AlGa2InN2As2 (Cm) by PBEsol -> elastic Debye temperature 371.2 K
ordered Hg0.25Mg0.75Te (Amm2), +2% uniaxial deformation along [001] by r2SCAN -> volume 34 Å³/atom